Simulation summary

[r2SCAN] ScRh3/CdSe (0001) contact: interface energy per unit area = -0.09 J/m^2
[r2SCAN] NiP/AlGaN2 (10-10) contact: interface energy per unit area = 1.71 J/m^2
[r2SCAN] WSi2/Si (110) contact: interface energy per unit area = 1.68 J/m^2
[r2SCAN] Hf2Pd/N-terminated diamond (001) contact: interface energy per unit area = 0.59 J/m^2
[r2SCAN] Pd2B on CdS(0001): interface energy per unit area = 0.78 J/m^2
[r2SCAN] TaB2/GaAs (001) contact: interface energy per unit area = 1.36 J/m^2
[r2SCAN] Mo2N/ZnTe (110) contact: interface energy per unit area = 0.99 J/m^2
[r2SCAN] WNi4 on O-terminated diamond(001): interface energy per unit area = -0.96 J/m^2
[r2SCAN] WP2/CdZnTe2 (001) contact: interface energy per unit area = 1.65 J/m^2
[r2SCAN] NiSi on AlAs(001): interface energy per unit area = 1.50 J/m^2
[r2SCAN] ZrMo2 on 6H-SiC(000-1): interface energy per unit area = 0.52 J/m^2
[r2SCAN] Zr/AlN (000-1) contact: interface energy per unit area = 0.15 J/m^2
[r2SCAN] TaNi2 on β-Ga2O3(-201): interface energy per unit area = 0.06 J/m^2
[r2SCAN] IrSi/Ge (110) contact: interface energy per unit area = 1.05 J/m^2
[r2SCAN] HfGe2/CdSe (10-10) contact: interface energy per unit area = -0.17 J/m^2
[r2SCAN] HfOs/4H-SiC (0001) contact: interface energy per unit area = 2.09 J/m^2